At the r2SCAN-D4//ωB97X-D3(BJ) level, the gas-phase ion-pair formation e⁻ + nPrOH → C2H5⁻ + CH2OH⁺ + e⁻ (parent molecule: 1-propanol) (remark: not checked against measurements) shows a thermochemical reaction threshold ΔE(0 K) of 11.41 eV.